{"formula": "non-crystalline InGaZnO₄", "case": "H atom (neighbours Zn at 1.61 Å (which has 4 O), In at 1.98 Å (4 O); nearest O at 2.42 and 2.44 Å) with the most spin in its sphere at interstitial H (charge 0; as H on metal; nearest metals Zn at 1.6 Å, In at 2.0 Å, Zn at 2.5 Å, Zn at 2.7 Å and Ga at 3.0 Å)", "xc": "r²SCAN", "remark": "a learned potential made the glass; the structure isn't a minimum in HSE06; this form is never the stable one in HSE06", "l = 0 component of the spin population in the atom's PAW augmentation sphere [electrons]": 0.125}
{"formula": "TaSi₂", "sg": "No. 180", "case": "Si interstitial, in an interstitial hole (non-split), lowest formation energy among the sites found", "xc": "RPBE + dilute-defect thermodynamics", "remark": "not checked against measurements", "E_f^eff (300 °C, stoichiometric) [eV]": 4.02, "apparent defect formation energy at 300 °C, 0.2 at.% excess Si [eV]": 3.14, "apparent defect formation energy at 300 °C, 0.2 at.% excess Ta [eV]": 5.05}
{"formula": "TeO(OH)⁺ + O + 2e⁻ channel in electron ionization of gaseous TeO₂(OH)", "xc": "r2SCAN-D4//ωB97X-D3(BJ)", "remark": "not checked against measurements", "thermodynamic energy threshold E_thr at 0 K [eV]": 11.45}
{"formula": "wurtzite GaN", "sg": "P63mc", "case": "Li on Ga's site, charge 0, Cs but nearly C3v symmetry", "xc": "RPBE at r2SCAN's lattice", "mean separation of the defect's lithium atom from 2 neighbouring nitrogen atoms [Å]": 1.968}
{"formula": "the reaction SiH(CH3)2* → SiHCH3* + CH3* on Ru(0001)", "xc": "harmonic transition-state theory on RPBE//rev-vdW-DF2", "remark": "a bond is so stretched that an adsorbate may be little more than its pieces", "log10 k_b (s⁻¹ per site, unit coverages) at 300 °C": 5.3}
{"formula": "amorphous In-Zn oxide (In:Zn = 1:1)", "case": "O atom (bonded to 2 In and 2 Zn; 2.47 Å from the defect) (the lower in shift of 2 such) at interstitial H (charge -1; as H on metal; nearest metals Zn at 1.7 Å, Zn at 1.8 Å, In at 2.8 Å, Zn at 2.9 Å and Zn at 3.1 Å)", "xc": "r²SCAN", "remark": "not checked against measurements; a learned potential made the glass; usually not the lowest form at this charge; without the cell's charged background, about 0.2 eV higher per unit of positive charge; with the core hole its sign may differ", "O 1s BE shift (initial state only) vs. mean O BE of the defect-free film [eV]": -0.25, "initial-state O 1s core-level binding energy shift relative to the same atom in the defect-free structure [eV]": -0.22}
{"formula": "zinc-blende InAs", "sg": "F-43m", "case": "Al on In's site, neutral, 1e20 defects/cm³", "xc": "r2SCAN + T-matrix and Boltzmann transport", "remark": "this method missed its lab check; the host's gap nearly or wholly closes in this functional", "lattice thermal conductivity suppression (1 − κ_L/κ_L,0) at 300 K [%]": 24, "300 K thermal resistivity rise due to defects [m K/kW]": 13}
{"formula": "4H-SiC", "case": "pair made of a substitutional As impurity at the Si site and a Si vacancy, 4H polytype, charge -2, spin 1/2, on the quasi-cubic site of Si and the quasi-cubic site of Si, about C1 symmetry, nucleus: C with 4 Si at 1.87 to 1.91 Å, 2.92 Å from the atom with the most spin", "xc": "PBEsol on HSE06 geometries", "¹³C isotropic hyperfine parameter a_iso [MHz]": 13.7, "axial component b of the carbon-13 hyperfine tensor (A∥ = a + 2b) [MHz]": 3.10, "atomic spin population (Voronoi partitioning) [electrons]": 0.030}
{"formula": "(2×2) phase of fcc-site O on Ir(111) at 1/4 ML coverage", "case": "surface O atom (bonded to Ir, and to W of the adsorbate; 0.8 Å above the adsorbate-free surface's top heavy atom) beside intact adsorbed WCl5, θ = 0.98 nm⁻²", "xc": "r2SCAN on r2SCAN+rVV10 geometries", "remark": "a bond of the surface opens", "net Bader charge of the oxygen atom in the ground state [e]": -0.89, "Bader charge on O in the core-hole state, including the charge of the hole [e]": -0.64}
{"formula": "Al₀.₈₃Sc₀.₁₇N (wurtzite), Gd content 16.7% of cation sites", "case": "zero external stress, random alloy modelled by one Al₃₂Sc₈Gd₈N₄₈ SQS", "xc": "GGA-PBEsol", "remark": "the same calculation in r2SCAN+rVV10 missed its lab check", "squared thickness-mode coupling factor k_t² [%]": 15.8}
{"formula": "interstitial H near the interface of SiO2 on the polar faces of 4H-SiC", "case": "1.5 Å into the amorphous SiO2 from interface 2, the C face, (000-1), of 4H-SiC against SiO2, bonded to 2 O at charge +1, bonded to 1 O at charge -1", "xc": "HSE06", "remark": "one site in one model; includes a wider rearrangement of the stack; the H stays a proton, with its electrons on the stack's own atoms; not converged with the cell's size; its depth differs with its charge; this method missed its lab check; includes rebonding", "configuration coordinate displacement ΔQ for the +1/-1 transition [amu^½ Å]": 15.5}
{"formula": "neutral O atom interacting with a neutral Kr atom in vacuum", "case": "putative electronic ground state", "xc": "scalar-relativistic r2SCAN", "energy of the highest occupied orbital at an internuclear distance of 0.15 Å [eV]": -4.15, "energy of the highest occupied orbital at an internuclear distance of 0.2 Å [eV]": -4.06, "energy of the highest occupied orbital at an internuclear distance of 0.25 Å [eV]": -3.80, "energy of the highest occupied orbital at an internuclear distance of 0.3 Å [eV]": -4.21, "energy of the highest occupied orbital at an internuclear distance of 0.35 Å [eV]": -5.20, "energy of the highest occupied orbital at an internuclear distance of 0.4 Å [eV]": -4.60}
{"formula": "fluorinated bixbyite In₂O₃(111) with 3.4 bridging F/nm², after substituting 2 F for each of 2.3 O/nm²", "case": "removal of one surface atom as InF3(g), 1.78 nm² surface cell", "xc": "r2SCAN+rVV10", "remark": "not checked against measurements; a rebuilt layer, which a real surface needn't reach; an upper bound", "energy required for removal at the least strongly held site found, any ligands being taken from the surface [eV]": 5.81}
{"formula": "the reaction CH3NCH* → CH3NC* + H* on Al-terminated γ-TiAl(110)", "xc": "rev-vdW-DF2", "remark": "not checked against measurements", "Δ_rE for separately adsorbed species [eV]": -0.40}
{"formula": "reaction between adsorbed H₂O and one oxygen adatom forming 2 surface-bound OH species on the (111) face of nickel", "xc": "r2SCAN+rVV10//rev-vdW-DF2", "remark": "not checked against measurements", "Δ_rE for separately adsorbed species [eV]": -0.70}
{"formula": "InN(101̄0) clean surface", "case": "reaction Ga(CH3)3(g) → Ga(CH3)2* + CH3* (dissociative adsorption; Ga(CH3)2 goes to the N atom and CH3 to the In atom) at two bonded surface atoms (bare In and bare N), 1.61 nm² surface cell", "xc": "r2SCAN+rVV10", "remark": "this method missed its lab check on barriers", "activation energy with respect to the adsorbed reactant [eV]": 0.07, "saddle-point energy relative to the separated reactants [eV]": -1.86, "E_a,rev [eV]": 0.72}